Q: What does BEEF-vdW give for a Sb atom occupying a Ta lattice site in hexagonal TaB<sub>2</sub> (dopant: Sb, 12.5%)?
A: The DOS within ~0.4 eV of E<sub>F</sub> is 0.335 states/eV per atom.

Task: estimate the rev-vdW-DF2 result for a neutral Pd vacancy (site 3 of 3) in La2Pd4GeAs3 (P-4m2) (30-atom cell).
Answer: DOS within ~0.4 eV of E<sub>F</sub> 0.452 states/eV per atom